PBE+D3 run on tetragonal BiOI in P4/nmm, sheet, 2 layers finished: electron affinity = 4.63 eV
PET-OMat-S (machine-learned potential) run on strontium cadmium tin hydride SrCdSnH2 in P3m1, no. 156, (11-20) facet, film 11.9 angstroms in thickness finished: surface energy = 0.39 J/m2